First-principles data

At the DFT-PBEsol level, the (01-1) surface plane of Hf15PtC8N8 (P1, no. 1) shows a surface energy of 2.38 J/m².